Within DFT-LDA, Sb substituting for Se (site 5 of 7) in Mo4SSe7 (Pm) (1 in 14) (remark: doubtful: the moment doesn't fit the electron count, so bands are partly filled on this k-mesh) is found to have a net spin magnetisation per cell of 0.541 Bohr magnetons and a maximum spin magnetic moment on a single atom of 0.091 Bohr magnetons.

Neutral interstitial nitrogen in In₃Sc₂YN₆ (No. 156) (36-atom supercell) was studied in GGA-PBEsol (remark: doubtful: the moment doesn't fit the electron count, so bands are partly filled on this k-mesh), where its net spin magnetisation per cell equals 0.846 Bohr magnetons and its maximum spin magnetic moment on a single atom equals 0.173 Bohr magnetons.

A substitutional antimony impurity at the sulfur site in 2H-WS₂ (No. 194) (+2.4% biaxial strain in the (0001) plane, 1/16 doping) was studied in r2SCAN+rVV10 (remark: doubtful: the moment doesn't fit the electron count, so bands are partly filled on this k-mesh), where its net spin magnetisation per cell equals 0.688 Bohr magnetons and its maximum spin magnetic moment on a single atom equals 0.105 Bohr magnetons.

Within WC, a neutral Zn vacancy (site 3 of 3) in Cd3Zn3S4Se2 (P3m1) (36-atom cell) (remark: doubtful: the moment doesn't fit the electron count, so bands are partly filled on this k-mesh) is found to have a net spin magnetisation per cell of 1.105 Bohr magnetons and a maximum spin magnetic moment on a single atom of 0.134 Bohr magnetons.

A neutral O vacancy (site 6 of 6) in TaNbO5 (P2/m) (28-atom cell) was studied in GGA-PBEsol (remark: doubtful: the moment doesn't fit the electron count, so bands are partly filled on this k-mesh), where its net spin magnetisation per cell equals 0.671 Bohr magnetons and its maximum spin magnetic moment on a single atom equals 0.214 Bohr magnetons.

Within GGA-PBEsol, a neutral antimony vacancy defect in PbSb2O6-type SrSb₂O₆ (No. 162) (27-atom supercell) is found to have a net spin magnetisation per cell of 5 Bohr magnetons and a maximum spin magnetic moment on a single atom of 0.576 Bohr magnetons.

Within GGA-PBE, a neutral hydrogen vacancy defect (site 1 of 3) in Ba₂H₆CoO₆ (No. 14) (30-atom supercell) is found to have a net spin magnetisation per cell of 5 Bohr magnetons and a maximum spin magnetic moment on a single atom of 2.450 Bohr magnetons.

Within HSE, a substitutional cadmium impurity at the aluminum site (site 2 of 2) in ordered Ga₀.₅Al₀.₅P (No. 160) (sublattice concentration 1/8) (remark: doubtful) is found to have a net spin magnetisation per cell of 0.000 Bohr magnetons and a maximum spin magnetic moment on a single atom of 0.000 Bohr magnetons.

A substitutional chlorine impurity at the oxygen site in lithium niobite (NbLiO₂) (sublattice concentration 1/16) was studied in GGA-PBEsol (remark: doubtful: the moment doesn't fit the electron count, so bands are partly filled on this k-mesh), where its net spin magnetisation per cell equals 0.747 Bohr magnetons and its maximum spin magnetic moment on a single atom equals 0.091 Bohr magnetons.

A neutral molybdenum vacancy defect (site 2 of 3) in Mo₃WS₄Te₄ (No. 6) (24-atom supercell) was studied in rev-vdW-DF2 (remark: doubtful), where its net spin magnetisation per cell equals 0.435 Bohr magnetons and its maximum spin magnetic moment on a single atom equals 0.196 Bohr magnetons.

Neutral interstitial antimony in Al₃GaSb₂As₂ (No. 38) (32-atom supercell) was studied in r²SCAN (remark: doubtful), where its net spin magnetisation per cell equals 0.004 Bohr magnetons and its maximum spin magnetic moment on a single atom equals 0.002 Bohr magnetons.

Within GGA-PBEsol, a substitutional silicon impurity at the antimony site (site 3 of 3) in Al₆PAs₂Sb₃ (No. 156) (sublattice concentration 1/12) (remark: doubtful: the moment doesn't fit the electron count, so bands are partly filled on this k-mesh) is found to have a net spin magnetisation per cell of 0.528 Bohr magnetons and a maximum spin magnetic moment on a single atom of 0.030 Bohr magnetons.

A substitutional germanium impurity at the nitrogen site in a sheet of BN (sublattice concentration 1/16) was studied in DFT-LDA, where its net spin magnetisation per cell equals 1 Bohr magnetons and its maximum spin magnetic moment on a single atom equals 0.750 Bohr magnetons.

As substituting for Te (next to 1 Cd and 3 Hg) in Be2Cd2HgTe5 (Cm) (1 in 15) was studied in DFT-LDA (remark: doubtful), where its net spin magnetisation per cell equals 0.452 Bohr magnetons and its maximum spin magnetic moment on a single atom equals 0.047 Bohr magnetons.

A neutral carbon vacancy defect (next to 4 Zr) in ZrSiC₂ (No. 156) (32-atom supercell) was studied in SCAN (remark: doubtful), where its net spin magnetisation per cell equals 2 Bohr magnetons.

Within DFT-LDA, a neutral indium vacancy defect (next to 4 P) in In₆P₅As (No. 21) (24-atom supercell) (remark: doubtful) is found to have a net spin magnetisation per cell of 0.001 Bohr magnetons and a maximum spin magnetic moment on a single atom of 0.001 Bohr magnetons.

Within r²SCAN, a substitutional indium impurity at the titanium site in TiZrBa₂O₆ (No. 25) (sublattice concentration 1/4) is found to have a net spin magnetisation per cell of 1 Bohr magnetons and a maximum spin magnetic moment on a single atom of 0.127 Bohr magnetons.

A substitutional iron impurity at the nickel site in NiO (No. 166) (sublattice concentration 1/14) was studied in WC (remark: doubtful: the moment doesn't fit the electron count, so bands are partly filled on this k-mesh), where its net spin magnetisation per cell equals 2.24 Bohr magnetons and its maximum spin magnetic moment on a single atom equals 3.415 Bohr magnetons.

A substitutional nitrogen impurity at the oxygen site (next to 2 Ge and 1 Si) in ordered Ge₀.₅Si₀.₅O₂ (No. 65) (-1% equibiaxial strain parallel to (001), a {001} plane of the underlying tetragonal lattice, N doping level 3.12%) was studied in GGA-PBEsol, where its net spin magnetisation per cell equals 0.999 Bohr magnetons.

Within GGA-PBE, a neutral Co vacancy in BeCo (Pm-3m) (32-atom cell) is found to have a net spin magnetisation per cell of 6.689 Bohr magnetons and a maximum spin magnetic moment on a single atom of 1.130 Bohr magnetons.

Within GGA-PBE, a substitutional arsenic impurity at the oxygen site (site 4 of 4) in SnTiHf₂O₈ (No. 3) (sublattice concentration 1/32) is found to have a net spin magnetisation per cell of 1 Bohr magnetons and a maximum spin magnetic moment on a single atom of 0.269 Bohr magnetons.

A substitutional germanium impurity at the gallium site (site 1 of 4) in Ga₄Te₂SeS (No. 156) (sublattice concentration 1/16) was studied in PBE+D3(BJ) (remark: doubtful: the moment doesn't fit the electron count, so bands are partly filled on this k-mesh), where its net spin magnetisation per cell equals 0.556 Bohr magnetons and its maximum spin magnetic moment on a single atom equals 0.074 Bohr magnetons.

A substitutional bromine impurity at the sulfur site in Ga₄TeSSe₂ (No. 156) (sublattice concentration 1/4) was studied in DFT-LDA (remark: doubtful), where its net spin magnetisation per cell equals 0.001 Bohr magnetons and its maximum spin magnetic moment on a single atom equals 0.000 Bohr magnetons.

A substitutional arsenic impurity at the oxygen site in ordered Sr₀.₅Ca₀.₅O (No. 166) (sublattice concentration 1/14) was studied in r²SCAN, where its net spin magnetisation per cell equals 0.999 Bohr magnetons and its maximum spin magnetic moment on a single atom equals 0.355 Bohr magnetons.

Within HSE, a substitutional bismuth impurity at the tin site in SnHfS₂Se₂ (No. 156) (sublattice concentration 1/4) (remark: doubtful) is found to have a net spin magnetisation per cell of 0.500 Bohr magnetons and a maximum spin magnetic moment on a single atom of 0.051 Bohr magnetons.

Within GGA-PBE, a substitutional germanium impurity at the phosphorus site (site 2 of 2) in ordered AlP₀.₇₅As₀.₂₅ (No. 115) (+1.5% biaxial strain in the (001) plane, 1/12 doping) (remark: doubtful) is found to have a net spin magnetisation per cell of 0.326 Bohr magnetons and a maximum spin magnetic moment on a single atom of 0.040 Bohr magnetons.

Within DFT-LDA, a substitutional niobium impurity at the tungsten site in WSrO₄ (No. 15) (sublattice concentration 1/4) is found to have a net spin magnetisation per cell of 1 Bohr magnetons and a maximum spin magnetic moment on a single atom of 0.145 Bohr magnetons.

Within GGA-PBEsol, a neutral gallium vacancy defect (next to 4 As) in AlGa₂As₂Sb (No. 44) (30-atom supercell) (remark: doubtful: the moment doesn't fit the electron count, so bands are partly filled on this k-mesh) is found to have a net spin magnetisation per cell of 0.709 Bohr magnetons and a maximum spin magnetic moment on a single atom of 0.074 Bohr magnetons.

A substitutional lead impurity at the aluminum site (site 4 of 5) in Al₅GaAs₆ (No. 8) (Pb doping level: 6.67%) was studied in HSE06+D3(BJ), where its net spin magnetisation per cell equals 1 Bohr magnetons and its maximum spin magnetic moment on a single atom equals 0.091 Bohr magnetons.

N substituting for O (site 1 of 4) in Ca2WMoO8 (C2) (6.25% N) was studied in WC, where its net spin magnetisation per cell equals 1 Bohr magnetons and its maximum spin magnetic moment on a single atom equals 0.629 Bohr magnetons.

A neutral P-on-Al antisite in InAlPSb (P3m1) (36-atom cell) was studied in LAK (remark: doubtful), where its net spin magnetisation per cell equals 0.248 Bohr magnetons and its maximum spin magnetic moment on a single atom equals 0.021 Bohr magnetons.

Within PW91, a substitutional antimony impurity at the selenium site (5-fold site) in K₂Se₃ (No. 9) (sublattice concentration 1/18) is found to have a net spin magnetisation per cell of 1 Bohr magnetons and a maximum spin magnetic moment on a single atom of 0.196 Bohr magnetons.